Crystal	Space group	System	Functional	Remark	Result
N substituting for O near the a-SiO2/a-InGaZnO4 interface	-	distance to interface 1 = 1.3 Å, in a-SiO2, nearest neighbors 2 × Si, 1 × Zn	HSE	one site in one model; this method missed its lab check	isotropic N-14 hyperfine coupling of the atom with the most spin (charge state 0) 29.0 MHz
second transition state in the aqueous cleavage of the Hf-O bond of Hf(OH)3-OY(OH)2(H2O) (a cluster model of doped or mixed HfO2) by HF	-	3 further explicit waters, etchant at 1 mol/L, a path on which the metal first binds the new group; at this point: Hf-O breaks and H transfer	ωB97M-V/SMD//B3LYP-D4	-	Hf-O Wiberg bond order (bond to the leaving group) 0.20; intrinsic atomic orbital charge on the central Hf 1.80 e; intrinsic atomic orbital charge on the leaving O -0.75 e
hexagonal B2 Zr1	P6/mmm, hexagonal	Ga at the Zr position, rich limits from the elemental reference phases or the onset of spontaneous vacancy formation, neglecting secondary compound phases	optB86b-vdW on r2SCAN geometries	not checked against measurements; may not be converged with the cell's size	solution energy (Zr-rich, Ga from bulk Ga) 5.15 eV; solution energy (B-rich, Ga from bulk Ga) 1.99 eV
amorphous Ga-Zn oxide (Ga:Zn = 1:1)	-	O atom (of those within 4 Å) whose 1s level changes most at an O vacancy holding one H (charge -1; with two electrons trapped on metals)	HSE06 on r2SCAN geometries	such values missed their lab check; a learned potential made the glass; some sites may ionize in a larger cell; some sites aren't minima in HSE06; some sites include a lasting rearrangement of the glass	size of the quadrupole coupling C_Q of ¹⁷O (mean over 27 sites) 4.70 MHz; size of the quadrupole coupling C_Q of ¹⁷O (lowest of 27 sites) 1.81 MHz; size of the quadrupole coupling C_Q of ¹⁷O (highest of 27 sites) 6.50 MHz; scatter (1σ) of the size of the quadrupole coupling C_Q of ¹⁷O (over 27 sites) 1.33 MHz; size of the quadrupole coupling C_Q of ¹⁷O (mean over the 11 sites where it's bonded to 2 Ga and 1 Zn) 5.41 MHz; size of the quadrupole coupling C_Q of ¹⁷O (mean over the 3 sites where it's bonded to 2 Ga and 2 Zn) 2.97 MHz